Calculations on vacancy-mediated migration of Cd in Mo<sub>3</sub>Si (Pm-3n) (substituting for Mo, as a complex with a vacant Mo site) with PBEsol on r²SCAN geometries (remark: not checked against measurements) yield a solute–vacancy binding enthalpy at 0 K (positive when the pair is bound) of 1.65 eV. Calculations on a shorted capacitor of polar (Pca21) Hf0.5Zr0.5O2 (001) between O-ended IrO2(100) electrodes (8 cation planes thick, ordered alloy, rutile IrO2 strained to fit the film, abrupt single-domain model, polarization counted from cubic fluorite, with 1 O removed for each outermost cation at its top interface, polarized away from the top interface, planes counted from the interface that the polarization points away from) with r²SCAN+rVV10 (remark: not checked against measurements; an electrode reconstructed) yield a cation ⟨q<sub>Bader</sub>⟩ in cation layer 1 of 2.53 e, a cation ⟨q<sub>Bader</sub>⟩ in cation layer 2 of 2.67 e, a cation ⟨q<sub>Bader</sub>⟩ in cation layer 3 of 2.67 e, a cation ⟨q<sub>Bader</sub>⟩ in cation layer 4 of 2.67 e, a cation ⟨q<sub>Bader</sub>⟩ in cation layer 5 of 2.67 e and a cation ⟨q<sub>Bader</sub>⟩ in cation layer 6 of 2.67 e. With HSE06 on r²SCAN geometries, we obtain for an O atom (bonded to 4 In at 2.14 to 2.27 Å) in amorphous In-Zn mixed oxide with a molar In-to-Zn ratio of 2:1 (pristine, quenched model 5) (remark: such values missed their lab check; a learned potential made the glass) a C_Q(¹⁷O) of 1.74 MHz. Calculations on InMe3 adsorbed on bare anatase TiO2(001) (coverage 0.78 per nm², reacted: split into InCH3 (on O) and 2 × CH3 (on Ti), 2 In-C bonds opened) with r²SCAN+rVV10 (remark: not checked against measurements; the real surface's reconstruction is left out; the surface is metastable, as it has a lower form; other products may be lower) yield an adsorption energy with surface reaction, referenced to the gas-phase molecule (exothermic negative) of -2.66 eV.